DFT results

crystal & space group & system & method & remark & result \\
\hline
TiZrVTe₆ & Cm, monoclinic & +1.6% equibiaxial strain in (001), other strain components zero & HSE06 hybrid DFT & - & average DOS within approximately ±0.2 eV of the Fermi level 0.191 states/eV per atom; DOS spin polarization near E_F 8.15 %; max. atomic spin moment m_s 1.992 Bohr magnetons \\
IrIn₂BiO₈ & Cmmm, orthorhombic & ε_biax = -0.8% in the (001) plane & DFT (PBEsol) & - & net spin moment 0.1 μB per atom \\
Sr₂MnWO₆ & P2₁/c, monoclinic & +2.4% equibiaxial strain in (100), other strain components zero & r2SCAN meta-GGA & not the ground state & net spin moment 0.5 μB per atom \\
MnFeSn₂ & P4/mmm, tetragonal & - & WC & not the ground state & net spin moment 0.9 μB per atom \\